According to r²SCAN+rVV10, a short-circuited capacitor of tetragonal P4mm PbTiO3(001) with Co-terminated CoAl(001) electrodes (TiO2-terminated bottom, PbO-terminated top, 16 cation monolayers, CsCl-prototype CoAl electrodes strained to match the film, abrupt single-domain supercell, polarization pointing toward the bottom electrode) (remark: not checked against measurements) has an out-of-plane strain ε_zz in the middle of the film (vs. bulk at the same in-plane lattice constants) of -1.7 % and a bulk ⟨Δz⟩ (mean out-of-plane polar cation–anion offset) of 0.41 angstrom. At the r²SCAN+rVV10 level, tetragonal P4mm PbTiO3 (001) grown on a SrO-terminated SrRuO3(001) bottom electrode and capped with an Ag(001) top electrode, in short circuit (17 cation layers ending in TiO2, cubic perovskite SrRuO3 and fcc Ag coherently strained to the film, ideal abrupt interfaces, single-domain, P ↓ spontaneously reversed from P ↑) (remark: not checked against measurements; the top electrode is strained by up to 5.0%) shows an out-of-plane strain ε_zz in the middle of the film (vs. bulk at the same in-plane lattice constants) of -2.7 %. At the r²SCAN+rVV10 level, a shorted capacitor of wurtzite GaN (0001) between MoO2-ended SrMoO3(001) electrodes (8 cation planes thick, cubic perovskite SrMoO3 strained to fit the film, abrupt single-domain model) (remark: not checked against measurements) shows an out-of-plane strain ε_zz in the middle of the film (vs. bulk at the same in-plane lattice constants) of -0.3 % and a bulk ⟨Δz⟩ (mean out-of-plane polar cation–anion offset) of 0.64 angstrom. According to r²SCAN+rVV10, a shorted capacitor of wurtzite Zn0.67Mg0.33O (0001) between Ir-ended IrAl(001) electrodes (8 cation planes thick, ordered alloy with zigzag chains of the rarer cation, CsCl-type IrAl strained to fit the film, abrupt single-domain model) (remark: not checked against measurements; the electrode is strained by up to 6.2%) has an out-of-plane strain ε_zz in the middle of the film (vs. bulk at the same in-plane lattice constants) of 0.3 %.